Compound & System & Method & Remark & Adsorbate formation energy averaged over the layer, 10.8 nm⁻², with chemical potentials set by Al(s), CH4(g) and H2(g) [eV] \\
\hline
adlayer of Al(CH3) on the Al termination of Ni2Al3(10-11) & 1.21 nm² surface supercell & r2SCAN+rVV10//rev-vdW-DF2 & not checked against measurements & 0.45 \\